Mg$_3$Ge$_2$ (P4$_3$2$_1$2, tetragonal) was studied in r²SCAN, where its ⟨V$_{Bader}$⟩(Mg) equals 7.3 Å^3 and its ⟨V$_{Bader}$⟩(Ge) equals 38.2 Å^3.
NH4AgBr3 (P-4m2) was studied in r²SCAN, where its Ag 4d PDOS at E$_F$ (states/eV/Ag atom) equals 0.34, its N 2p PDOS at E$_F$ (states/eV/N atom) equals 0.00, its H 1s PDOS at E$_F$ (states/eV/H atom) equals 0.00 and its Br 4p PDOS at E$_F$ (states/eV/Br atom) equals 0.31.